Relaxed structures from a DFT study of InAlP2 (P-4m2) with Se on 1.56% of the P sites (3.4×10²⁰ cm⁻³); ordered alloy, periodic array of neutral dopants, at the undoped r2SCAN lattice

They can include metastable forms, forms that only their symmetry keeps from distorting, and reference structures, such as a clean host or a free molecule. Many lattices were held, and may come from another functional.

A doped cell (32 Al, 32 In, 63 P and 1 Se atoms), relaxed in r2SCAN on the undoped crystal's lattice:
128
Lattice="16.0655 0 0 0 16.0655 0 8.0328 8.0328 11.3876" pbc="T T T"
In 4.035 4.029 0.003
In 8.033 4.018 0.001
In 12.03 4.029 0.003
In 8.033 8.034 0.001
In 8.033 12.048 0.001
In 4.035 16.053 0.003
In 8.033 16.064 0.001
In 12.03 16.053 0.003
P 4.033 2.008 1.544
P 12.033 2.008 1.544
Se 16.066 2.008 1.543
P 8.033 2.008 1.551
P 4.02 6.029 1.556
P 8.033 6.025 1.553
P 12.046 6.029 1.556
P 16.066 6.031 1.569
P 4.017 10.041 1.555
P 8.033 10.041 1.554
P 12.048 10.041 1.555
P 16.066 10.041 1.56
P 4.02 14.053 1.556
P 8.033 14.057 1.553
P 12.046 14.053 1.556
P 16.066 14.051 1.569
Al 2.021 6.029 2.849
Al 6.03 6.026 2.849
Al 10.036 6.026 2.849
Al 14.045 6.029 2.849
Al 2.012 10.041 2.846
Al 6.026 10.041 2.847
Al 10.039 10.041 2.847
Al 14.054 10.041 2.846
Al 2.021 14.053 2.849
Al 6.03 14.056 2.849
Al 10.036 14.056 2.849
Al 14.045 14.053 2.849
Al 2.117 18.074 2.924
Al 6.036 18.074 2.854
Al 10.03 18.074 2.854
Al 13.948 18.074 2.924
P 6.025 4.017 4.14
P 10.041 4.017 4.14
P 14.059 4.023 4.15
P 18.072 4.023 4.15
P 6.025 8.033 4.139
P 10.041 8.033 4.139
P 14.058 8.033 4.14
P 18.073 8.033 4.14
P 6.025 12.049 4.139
P 10.041 12.049 4.139
P 14.058 12.049 4.14
P 18.073 12.049 4.14
P 6.025 16.065 4.14
P 10.041 16.065 4.14
P 14.059 16.059 4.15
P 18.072 16.059 4.15
In 8.033 4.016 5.695
In 4.017 8.032 5.69
In 8.033 8.029 5.689
In 12.048 8.032 5.69
In 16.066 8.032 5.693
In 4.017 12.05 5.69
In 8.033 12.053 5.689
In 12.048 12.05 5.69
In 16.066 12.05 5.693
In 4.027 16.065 5.701
In 8.033 16.066 5.695
In 12.038 16.065 5.701
In 16.066 16.068 5.711
In 4.027 20.082 5.701
In 12.038 20.082 5.701
In 16.066 20.08 5.711
P 8.033 6.026 7.249
P 12.052 6.026 7.247
P 16.066 6.027 7.25
P 20.079 6.026 7.247
P 8.033 10.041 7.243
P 12.053 10.041 7.242
P 16.066 10.041 7.245
P 20.078 10.041 7.242
P 8.033 14.056 7.249
P 12.052 14.056 7.247
P 16.066 14.055 7.25
P 20.079 14.056 7.247
P 8.033 18.074 7.249
P 12.05 18.074 7.25
P 16.066 18.074 7.256
P 20.081 18.074 7.25
Al 6.023 10.041 8.521
Al 10.043 10.041 8.521
Al 14.059 10.041 8.539
Al 18.073 10.041 8.539
Al 6.021 14.068 8.533
Al 10.045 14.068 8.533
Al 14.058 14.06 8.542
Al 18.073 14.06 8.542
Al 6.025 18.074 8.541
Al 10.04 18.074 8.541
Al 14.055 18.074 8.546
Al 18.076 18.074 8.546
Al 6.021 22.08 8.533
Al 10.045 22.08 8.533
Al 14.058 22.088 8.542
Al 18.073 22.088 8.542
P 10.072 8.035 9.818
P 14.062 8.033 9.83
P 18.069 8.033 9.83
P 22.059 8.035 9.818
P 10.072 12.047 9.818
P 14.062 12.049 9.83
P 18.069 12.049 9.83
P 22.059 12.047 9.818
P 10.042 16.066 9.836
P 14.058 16.065 9.834
P 18.073 16.065 9.834
P 22.089 16.066 9.836
P 10.042 20.081 9.836
P 14.058 20.082 9.834
P 18.073 20.082 9.834
P 22.089 20.081 9.836
In 8.033 12.2 11.272
In 8.033 23.948 11.272
In 8.033 16.076 11.385
In 12.052 16.071 11.386
In 20.079 16.071 11.386
In 8.033 20.071 11.385
In 12.052 20.077 11.386
In 20.079 20.077 11.386
